MgZn6Se5Te2 (R3m) by TASK -> computed E_gap 1.65 eV
MnTiF6 (manganese hexafluorotitanate) (#2) by PBEsol -> formation energy from the elements -3.02 eV per atom
Bi4CaO8Sr (#8) by HSE06+D3(BJ) -> GH 23.52 GPa, modulus of elasticity (Hill average) 58.08 GPa, maximum zone-centre vibrational frequency of the computational cell 706.9 1/cm, ΔH_mix relative to SrBi2O4 (C2/m) and CaBi2O4 (C2/m) 2.821 meV atom⁻¹, Hill-averaged Poisson ratio 0.235
Y2Cu6B (Fm-3m) by r2SCAN -> theoretical density 7.098 g/cc, mean nearest-neighbor separation 2.310 Å, lattice constant a 8.109 Å, Cu-site bond distance averaged over the first neighbor shell 2.151 Å
Nb2MnVPt4 (Cmmm) by MS-B86bl -> DOS within ~0.2 eV of EF 0.713 states/eV per atom, spin polarisation near the Fermi level -14.03 %, largest local spin magnetic moment μ_spin 3.372 Bohr magnetons
BaBiBrO2 (#107), on the lattice of BaBiO2I by PBEsol -> lowest Γ-point phonon frequency excluding acoustic modes (imaginary reported as negative) 53.64 1/cm, average high-frequency dielectric constant 4.945, directionally averaged long-wavelength refractive index 2.224, signed birefringence (nε − nω) -0.271
Au2Sb (#225) by r2SCAN -> theoretical density 12.41 g/cc, mean nearest-neighbor separation 2.819 Å, lattice constant a 6.511 Å, avg. NN distance at the Au site (4 neighbors) 2.819 Å
CuInZnZr (#216) by HSE03 -> elastic stiffness coefficient c44 50.56 GPa, Hill-averaged Poisson ratio 0.338, polycrystalline P-wave velocity 4.423 km s⁻¹, S-wave velocity of the polycrystalline material 2.190 km s⁻¹, Debye temperature from elastic wave velocities 282.9 K
Ca2GaSbO6 (C2/m) by SevenNet-0+D3(BJ) (machine-learned potential) -> compression modulus 159 GPa
BaCl6RbSb (#149) by r2SCAN -> hole eff. mass (directional harmonic avg.) 2.654 m0
AgAsCdS4 (#82) by BEEF-vdW -> lowest Γ-point phonon frequency excluding acoustic modes (imaginary reported as negative) 46.24 1/cm
AuCoTe2 (P63/mmc) by BLYP+U -> volume 27.4 Å^3/atom